According to HSE06-D3(BJ)//r2SCAN+rVV10 with a ωB97M-V cluster correction, the etch step (*O)3SiF + HF(g) + HF(g) → (*O)2SiF2 + *OH + HF(g) (HF breaking the Si-O back bond, with a second HF as the proton's relay) on amorphous SiO2 with 4.1 × 10¹⁴ F atoms/cm² (reacting Si: initial d(Si-F) = 1.56 Å, d(Si-O) = 1.61, 1.62, 1.64 Å, 1.64 Å bond broken, 1.45 nm² supercell) (remark: not checked against measurements; one patch of a glass that a learned potential made; one site of one small amorphous model; the surface is metastable, as it has a lower form) has a co-adsorption energy of both molecules before reaction (negative if bound) of -0.64 eV, a reaction energy (from the separated reactants to the separated products) of -1.20 eV, a reaction energy (from the separated reactants to the adsorbed products, before desorption) of -1.53 eV and a desorption energy of the gaseous product of 0.33 eV.

According to rev-vdW-DF2//r2SCAN+rVV10, the etch step (*N)2(*NH)SiCl + HF(g) + NH3(g) → (*N)2SiClF + *NH2 + NH3(g) (HF breaking the Si-N back bond (to *NH), with NH3 as the proton's relay) on β-Si3N4(0001) with 6.0 × 10¹⁴ Cl/cm² and 6.0 × 10¹⁴ NH/cm² (simulation box with 1.50 nm² in-plane area) (remark: not checked against measurements) has a co-adsorption energy of both molecules before reaction (negative if bound) of -0.93 eV.